Simulation summary

- Pb3SnSeTe2S (Fmm2): DFT-HSE06 (remark: doubtful: the cells may differ in a second way, such as a distortion that only some of them made, so their differences needn't come from the stated change) configurational energy relative to the ordered Pmm2 structure containing 46% unlike pairs -7.723 meV/atom